We ran DFT (PBEsol) on ScPt$_{2}$In in P4/mmm, tetragonal and found that its K$_{0}$ is 159 GPa.
When a neutral As vacancy (V$_{\mathrm{As}}$) (site 3 of 4) in InGa$_{3}$As$_{4}$ in Pm, monoclinic (relative to the pure elements, supercell of 32 atoms) is calculated with PET-OMat-S (machine-learned potential), the E$_{f}$ is 2.4 eV.
When Pt$_{3}$Au$_{2}$Cu$_{2}$ in P-1, triclinic is calculated with r2SCAN meta-GGA, the mass per unit volume is 17.59 g/cm3, the average nearest-neighbor distance is 2.659 Å and the mean Au–neighbor distance (12 nearest neighbors) is 2.795 Å.
We ran r2SCAN+SOC on an Ag dopant on an Ir site (Ag$_{\mathrm{Ir}}$) in TiIr$_{2}$Al in I4/mmm, tetragonal (1/16 substitution) and found that its D(E) averaged from about 0.4 eV below to about 0.4 eV above E$_{F}$ is 0.345 states/eV per atom.